First-principles data

SiGeO4 [P21], (100) surface, 4.4 Å film; GGA-PBE; theoretical energy gap 4.04 eV
orthorhombic ordered NiGe0.5Si0.5 [Pmn21], (100)-oriented surface, t_film = 10.1 Å; GGA-PBE (remark: doubtful: it includes the strain energy of another functional's geometry); surface energy 1.63 J/m²